First-principles data

Formula  Symmetry  Case  lab value  Functional  Result
ordered WS1.5Te0.5  P3m1  phosphorus replacing sulfur (PS) (site 2 of 6), on 1 of 18 sublattice sites  -  r2SCAN+D3(BJ)  calculated energy gap between occupied and unoccupied states 0.000 eV
Sn2O3  -  bismuth replacing tin (BiSn) (6-fold site) in a sheet, on 1 of 12 sublattice sites  -  DFT (r2SCAN)  total spin magnetic moment of the cell 1 μB; largest local magnetic moment (spin contribution) 0.122 μB
Sn3Si4Ge7  Imm2  -  -  DFT (PBEsol)  density of electronic states g(E) within roughly 0.4 eV on either side of the Fermi level 0.072 states/eV per atom
Sn2Ge3SiN8  Imm2  Bi substituting for Ge (4-fold site), 1 in 6  -  DFT (r2SCAN)  a-axis length 6.016 Å; b-axis lattice constant 6.125 Å; unit-cell parameter c 8.577 Å; mean dopant-site bond length (CN = 4) 2.162 Å; ΔV_atom/V_atom 5.310 %
FeZn2  I41/amd  (001) surface, 21.8 Å film  -  MACE-MPA-0 (machine-learned potential)  surface energy per unit area 1.6 J m⁻²
Mn3Fe8Si5  Pm-3m  neutral silicon-site vacancy (VSi) (site 3 of 3), 32-atom supercell, referenced to the pure elements  -  DFT (PBEsol)  formation energy 3.3 eV
Ge4Si3C  Cm  -  -  DFT (PBEsol)  volume per atom 19 Å³ per atom
alpha-NiMoO4  -  -  optical gap = 2.81 eV (powder, UV-Vis diffuse reflectance)  vdW-DF2  calculated width of the largest electronic gap close to EF 1.257 eV; calculated energy gap between occupied and unoccupied states 1.257 eV
SrAgBi  F-43m  (110) surface, 12.5 Å film  -  DFT (r2SCAN)  ionization potential (IP) 3.7 eV
Ba2CuO3  Immm  yttrium replacing barium (YBa), 10% Y doping  -  hybrid DFT (HSE06)  density of electronic states g(E) within roughly 0.4 eV on either side of the Fermi level 0.060 states/eV per atom
K2PdSe2  Cmc2_1  -  -  hybrid DFT (HSE06)  Hill-averaged shear modulus GH 11.79 GPa; E_VRH 31.20 GPa; polycrystalline Poisson's ratio ν (Hill average) 0.324; speed of sound (longitudinal, polycrystalline) 3.347 km s⁻¹; shear sound speed (polycrystalline) 1.709 km s⁻¹; ΘD (elastic) 187.3 K
Sr5Ga9  R-3m  potassium replacing strontium (KSr) (16-fold site), on 1 of 10 sublattice sites  -  SOGGA  density of electronic states g(E) within roughly 0.4 eV on either side of the Fermi level 0.421 states/eV per atom
(010) Pt3In2Sb surface  Cmcm  3.5 Å slab  -  DFT (PBEsol)  vacuum work function 4.3 eV
ordered Ga0.5Al0.5Sb  Pmm2  neutral aluminum-on-antimony antisite (AlSb) (site 1 of 6), 24-atom supercell, referenced to the pure elements  -  PET-OMAD-S (machine-learned potential)  formation energy 2.0 eV
CdHg2Se2Te  Cmc2_1  -  -  MACE-MPA-0 (machine-learned potential)  bulk modulus 37 GPa
Y2NbIr4Si3  P-4m2  aluminum replacing silicon (AlSi) (5-fold site), on 1 of 12 sublattice sites  -  PET-OMAD-S (machine-learned potential)  substitution energy E_sub 1.0 eV